Calculated properties

We ran HSE12+SOC on LiVPtZn in F-43m and found that its theoretical band gap is 0.82 eV.
When ordered SnSe0.5Te0.5 in Pmn21 (+0.8% uniaxial strain along [100]) is calculated with TASK, the theoretical band gap is 0.95 eV.
When Ba2TaTiO6 in P4/mmm is calculated with HSE06, the theoretical band gap is 0.00 eV.
We ran HSE06+D3 on AlAsSiS in P3m1 (+0.5% biaxial strain in the (0001) plane) and found that its theoretical band gap is 1.92 eV.
We ran r2SCAN+D3(BJ) on C14H14N4O6 in P-1 (at 4.5 GPa) and found that its theoretical band gap is 2.21 eV.
We ran revPBE0 on Cs4IrS4 in C2/m (remark: not the ground state) and found that its theoretical band gap is 1.67 eV.
We ran HSE06 on Li2CdSTe in P3m1 (+3% biaxial strain in the (0001) plane) and found that its theoretical band gap is 2.45 eV.
We ran r²SCAN on SnCdSSe in P2/m (-2.4% biaxial strain in the (001) plane) and found that its theoretical band gap is 0.00 eV.
We ran HSEsol on Co2ZrSi2 in I4/mmm (+3% biaxial strain in the (100) plane, other dimensions held) and found that its theoretical band gap is 0.00 eV.
When LuLa3O in Pm-3m is calculated with PBEsol+SOC, the theoretical band gap is 0.00 eV.
We ran LAK on Nb5CoSi2 in P-4m2 and found that its theoretical band gap is 0.00 eV.
When hexagonal ditantalum nitride in P-31m (-0.75% biaxial strain in the (0001) plane) is calculated with r²SCAN, the theoretical band gap is 0.00 eV. Measurements on unstrained Ta2N (hexagonal, P63/mmc) find a band gap of 0 eV (metallic, no gap).
We ran SCAN+rVV10 on Tl2O2ClBr in Pmm2 and found that its theoretical band gap is 0.91 eV.
We ran r²SCAN on La3Li2Sn2 in Immm (+2.4% biaxial strain in the (001) plane) and found that its theoretical band gap is 0.00 eV.
When C16H10ZnN4O2 in P-1 is calculated with DD-RSH-CAM, the theoretical band gap is 4.71 eV.
When Mg2Y3Al in P-3m1 is calculated with HSE06, the theoretical band gap is 0.00 eV.